Calculated properties

| crystal | symmetry | system | method | remark | result |
|---|---|---|---|---|---|
| PbZn2SeTe2 | Imm2 | - | PW91 | doubtful | electron effective mass m* 0.26 m₀ |
| Mn2FePd3 | Pmmm | - | DFT-PBE | not the ground state | density of states within about 0.2 eV of the Fermi energy 0.706 states/eV per atom; degree of spin polarisation around E_F -57.87 %; maximum site-projected spin moment 3.643 μ_B |
| Pb2O3 | P21/c | - | DFT-PBEsol | - | m_h* (harmonic average over directions) 2.358 m₀ |
| CuHgSBr | Pmma | (100) biaxial strain, ε = +3% | DFT-PBE | - | theoretical bandgap 0.54 eV |